| Compound | Space group | Theory | Band center of the strongest IR absorption [1/cm] | Infrared intensity IIR of the strongest IR-active phonon [km/mol] | ΣI_IR [km/mol] | Highest LO frequency of the IR-active modes [1/cm] | observed |
|---|---|---|---|---|---|---|---|
| rock-salt calcium monosulfide | - | r2SCAN meta-GGA | 228 | 889 | 889 | 350 | zone-centre LO phonon 342 cm⁻¹ |
| silver zinc fluoride Ag₆ZnF₈ | R3̄ | r2SCAN meta-GGA | 213 | 948 | 2795 | 392 | - |
| C₅H₈LiNO₄ | P1 | r2SCAN+rVV10 and r2SCAN | 2949 | 1145 | 9532 | 3240 | - |
| LiGe₂N₃ | Cmc2₁ | r2SCAN meta-GGA | 665 | 1053 | 5433 | 957 | - |
| indium vanadium oxide InV₂O₆ | P1̄ | r2SCAN+U and HSE06 | 576 | 3175 | 13038 | 940 | - |
| GeAsP | P2₁ | r2SCAN+rVV10 and r2SCAN | 343 | 49.3 | 203 | 375 | - |
| copper gallium aluminum telluride Cu₂GaAlTe₄ | I4̄ | r2SCAN+rVV10 and r2SCAN | 308 | 481 | 1194 | 318 | - |
| barium iron oxide Ba₃Fe₂O₆ | I4/mmm | r2SCAN+U and HSE06 | 255 | 3766 | 9035 | 638 | - |
| potassium zinc phosphide KZnP | P6₃/mmc | r2SCAN meta-GGA | 323 | 734 | 884 | 368 | - |
| calcium gallium molybdenum oxide Ca₂GaMoO₆ | P2₁/c | r2SCAN+U and HSE06 | 216 | 1469 | 11658 | 781 | - |
| zirconium(IV) oxide | Pnma | r2SCAN meta-GGA | 306 | 1050 | 3380 | 721 | ZrO2 (fluorite, Fm-3m): zone-centre LO phonon 680 cm⁻¹ |
| lanthanum rhenium oxide La₂ReO₅ | I4/m | r2SCAN meta-GGA | 279 | 2682 | 7808 | 693 | - |
| orthorhombic perovskite yttrium orthocobaltite | - | r2SCAN+U | 529 | 637 | 3950 | 693 | - |
| bismuth nickel gallium oxide Bi₂NiGaO₆ | R3 | r2SCAN+U and HSE06 | 297 | 2744 | 8852 | 623 | - |
| magnesium zinc sulfide MgZnS₂ | P3m1 | r2SCAN meta-GGA | 366 | 459 | 1334 | 416 | - |
| calcium nickel fluoride CaNiF₅ | C2/c | r2SCAN+U and HSE06 | 639 | 552 | 1999 | 735 | - |